Simulation summary

Compound, Symmetry, Case, Functional, D(E) averaged from about 0.4 eV below to about 0.4 eV above E_F [states/eV per atom], Spin polarization around the Fermi energy [%], Total spin moment m_s of the cell [μB], Largest on-site spin moment [μB]
MnCo2Ge, Fm-3m, "Al_Mn, 25% Al doping", DFT-PBEsol, 0.387, 49.19, 16.01, 2.978